Simulation summary

ZnGePAs in R3m, rhombohedral, aluminum-for-zinc substitution, site fraction 1/7 by LDA => substitution energy E_sub -0.6 eV
KSrNbPO6 in F-43m, cubic, scandium-for-niobium substitution, site fraction 1/4 by r2SCAN => substitution energy E_sub -5.0 eV
MgZnSnGeO6 in R3, rhombohedral, indium-for-magnesium substitution, site fraction 1/4 by PBE (remark: doubtful: it includes the strain energy of another functional's geometry) => substitution energy E_sub 4.0 eV
Li2Ga in Cmcm, (010) surface, 14.0 Å film by PBEsol => mean nearest-neighbour distance 2.670 angstrom, film thickness (nucleus to nucleus) 13.48 angstrom, shortest interatomic distance d_min 2.588 angstrom
zirconium ditelluride in P-3m1, trigonal, freestanding sheet, 2 layers thick by PBE+D3(BJ) => mean nearest-neighbour distance 2.891 angstrom, out-of-plane distance between the outermost atoms 10.27 angstrom, average spacing between adjacent layers 6.604 angstrom
SrMg2Bi2 in P-3m1, trigonal, neutral interstitial magnesium, 30-atom supercell, elemental reference states by r2SCAN => ΔEf 1.8 eV
Sc2Ge2S5 in P-3m1, trigonal, freestanding sheet, 1L by rev-vdW-DF2 => EA 5.2 eV
AlTaCSi in R3m, rhombohedral, (11-20) face, film thickness 4.5 Å by r2SCAN => mean nearest-neighbour distance 2.160 angstrom, film thickness (nucleus to nucleus) 3.180 angstrom, shortest interatomic distance d_min 2.008 angstrom
Al3P2As in P3m1, trigonal, (11-20) face, film thickness 9.8 Å by r2SCAN => calculated minimum direct band gap 1.339 eV
WMoTe4 in Pmma, orthorhombic, freestanding sheet, 2 layers thick by rev-vdW-DF2 => EA 4.0 eV
CoMnAs2 in Pmn21, orthorhombic, (100) face, film thickness 5.2 Å by SevenNet-0 (machine-learned potential) => surface energy per unit area 1.2 J/m²
In2GaAs2Sb in P3m1, trigonal, neutral arsenic-on-gallium antisite, 24 atoms per supercell by LAK (remark: doubtful) => average DOS within approximately ±0.4 eV of the Fermi level 0.069 states/eV per atom
HfSnO4 in P21/c, (001) surface, 8.0 Å film by LDA (remark: doubtful: it includes the strain energy of another functional's geometry) => surface energy per unit area 1.8 J/m²
Al4Zr2C5 in R-3m, rhombohedral by PBEsol => ΔHf -0.4 eV atom⁻¹
A15 Ti3Ir in Pm-3n, Pt substituting for Ir, 1 in 8 by LDA => average DOS within approximately ±0.4 eV of the Fermi level 1.315 states/eV per atom
InP, (110) film, about 8 Å thick, with Sb for the outermost P by HSE06 => calculated E_gap 1.3 eV
SrAg2Sn2 in I4/mmm, tetragonal, (100) face, film thickness 4.6 Å by LDA => surface energy per unit area 0.9 J/m²
WMoSeTe3 in Pm, monoclinic, freestanding sheet, 1L by LDA (remark: doubtful) => ionization potential 5.3 eV
ScNbSiGe in Pmc21, orthorhombic by PBEsol => average volume per atom 17 Å^3/atom
NbPS in Immm, (001) surface, 11.9 Å film by LDA => average DOS within approximately ±0.2 eV of the Fermi level 0.325 states/eV per atom
alpha-hafnium, (0001) face, film thickness 22.7 Å by PBE => calculated E_gap 0.0 eV [experiment: bulk Hf (hcp, P63/mmc): band gap = 0 eV (a metal, no gap)]
Na2HgO2, (110)-oriented film, thickness ≈ 7 Å, Pb substituted for the outermost Hg by HSE06 => calculated minimum direct band gap 2.345 eV
B4N2AsP in R3m, rhombohedral, (11-20) face, film thickness 7.4 Å by PBE => average DOS within approximately ±0.2 eV of the Fermi level 0.052 states/eV per atom
Li2HfWO6 in R3, rhombohedral, neutral interstitial lithium, 40-atom supercell, elemental reference states by PBEsol (remark: doubtful: it includes the strain energy of another functional's geometry) => ΔEf -0.8 eV
Co2Sb in P4/nmm by PET-OMat-S (machine-learned potential) => C44 35.86 GPa
NiCu5 in C2/m by PET-OMat-S (machine-learned potential) => ΔHf 0.0 eV atom⁻¹
WMoN in P2/m, monoclinic, (110) face, film thickness 7.4 Å by PBE => mean nearest-neighbour distance 2.100 angstrom, film thickness (nucleus to nucleus) 5.686 angstrom, shortest interatomic distance d_min 2.051 angstrom
AlBAs2 in R3m, rhombohedral, (11-20) face, film thickness 9.1 Å by LAK (remark: doubtful: it includes the strain energy of another functional's geometry) => surface energy per unit area 0.6 J/m²
Sr4PtAu3As4 in P63/mmc, hexagonal, neutral hydrogen interstitial defect, 24 atoms per supercell by PBE => average DOS within approximately ±0.4 eV of the Fermi level 0.217 states/eV per atom
MgCdCl4 in C2/m, monoclinic, freestanding sheet, 2 layers thick by HSE06@PBE => calculated E_gap 5.5 eV
CrFeSeTe in P3m1, (11-20) surface, 7.7 Å film by MACE-MPA-0 (machine-learned potential) => surface energy per unit area 0.4 J/m²
CaCdBr4 in P2/m, monoclinic, freestanding sheet, 3 layers thick by PBE+D3(BJ) => mean nearest-neighbour distance 2.824 angstrom, out-of-plane distance between the outermost atoms 15.85 angstrom, average spacing between adjacent layers 6.315 angstrom